cubic Au4AsF [P-43m] was studied in PBE+D3(BJ), where its volume equals 24.2 Å³ per atom. Within PBE, V2N [R-3m] is found to have a volume of 10.7 Å³ per atom. Within PBE+D3, InGa3Sb4 [Pmm2] is found to have a volume of 31.2 Å³ per atom. orthorhombic AlCuMn2 [Pmmm] was studied in MACE-MPA-0 (machine-learned potential), where its volume equals 13.0 Å³ per atom.